Task: estimate the r²SCAN result for the Be_Cr defect in alpha-TiCr2 (1/16 substitution).
Answer: cell length a 6.804 Å, avg. dopant–NN distance (6 neighbors) 2.399 Å and lattice volume change on a per-atom basis -0.820 %

Task: estimate the r²SCAN result for La substituting for Sr in SrTi4O8 [R-3m] (1 in 4).
Answer: cell length a 5.895 Å, cell parameter along the c axis 17.89 Å, avg. dopant–NN distance (6 neighbors) 2.479 Å and lattice volume change on a per-atom basis -0.821 %

Task: estimate the r²SCAN result for the Cu_Pt defect (4-fold site) in Y2Pt3ZnGa4 [C222] (1/9 substitution).
Answer: cell length a 5.844 Å, unit cell dimension b 5.866 Å, cell parameter along the c axis 10.64 Å, avg. dopant–NN distance (4 neighbors) 2.476 Å and lattice volume change on a per-atom basis -0.513 %

Task: estimate the r²SCAN result for the Zn_Al defect (next to 4 Ag and 8 Al) in NiAgAl3 [I4mm] (1/15 substitution).
Answer: cell length a 2.790 Å, cell parameter along the c axis 18.52 Å, avg. dopant–NN distance (12 neighbors) 2.833 Å and lattice volume change on a per-atom basis -0.680 %

Task: estimate the PBEsol result for Ni substituting for Co (12-fold site) in Co4N [Pm-3m] (1 in 32).
Answer: cell length a 3.669 Å, avg. dopant–NN distance (12 neighbors) 2.634 Å and lattice volume change on a per-atom basis -0.053 %

Task: estimate the r²SCAN result for Lu substituting for Sc in ScSi2 [C2/c] (1 in 16).
Answer: cell length a 5.224 Å, unit cell dimension b 5.227 Å, cell parameter along the c axis 15.17 Å, avg. dopant–NN distance (10 neighbors) 2.864 Å and lattice volume change on a per-atom basis 0.617 %

Q: What does r²SCAN give for La5Rh2Ge [Fmmm]?
A: The cell length a is 11.36 Å, the unit cell dimension b is 11.36 Å and the cell parameter along the c axis is 13.57 Å.

Task: estimate the r²SCAN result for TaGa2Al [I4/mmm].
Answer: cell length a 3.808 Å, cell parameter along the c axis 8.530 Å, density 9.326 g/cm^3, average distance from each atom to its closest neighbor 2.693 Å and shortest nearest-neighbor distance 2.693 Å